Computed values

HSE06 predicts that Rb₂CuSbCl₆ (Fm-3m) has a calculated minimum direct band gap of 2.83 eV.

HSE06 predicts that LuCuBeS₃ (Cmc2₁) has a calculated minimum direct band gap of 2.56 eV.

r2SCAN gives BaLaMgRuO6 (F-43m) a calculated minimum direct band gap of 1.16 eV.

HSE06 gives SrHgSiS₄ (Ama2) a calculated minimum direct band gap of 3.33 eV.

PBE+D3 predicts that (AsCl₃)₂(Cl₂)₂(Br₂Cl₂) (P-1) has a calculated minimum direct band gap of 1.64 eV.

r2SCAN+U predicts that Cr₈O₂₁ (P-1) has a calculated minimum direct band gap of 1.56 eV.

HSE06+D3 gives CsLa₂Br₄Cl (P4/mbm) a calculated minimum direct band gap of 0.90 eV, a ρ of 5.00 g cm⁻³ and an energy above the lowest-energy combination of other phases of 59 meV per atom.

HSE06 predicts that LuYV₂O₈ (I-4m2) has a calculated minimum direct band gap of 4.49 eV.

HSEsol predicts that K₂BrCl (Fd-3m) has a calculated minimum direct band gap of 5.75 eV, a ρ of 2.46 g cm⁻³ and an energy above the lowest-energy combination of other phases of 3 meV per atom.

r2SCAN+rVV10 gives PbMgTi₂O₆ (R-3) a calculated minimum direct band gap of 3.62 eV.

r2SCAN+U gives Fe₄SiO₅(PO₄)F (P2/m) a calculated minimum direct band gap of 0.47 eV.

HSE06 predicts that Y7Te8I5 (Cm) has a calculated minimum direct band gap of 1.39 eV.